tetragonal Mg2Hf2Ti [I4/mmm]
functional: mBEEF
remark: doubtful: it includes the strain energy of another functional's geometry
formation energy: 0.02 eV/atom

monoclinic Ti6C5O [C2/m], (010) surface plane, 4.5 Å thick film
functional: GGA-PBEsol
density of states within about 0.2 eV of the Fermi level: 0.493 states/eV per atom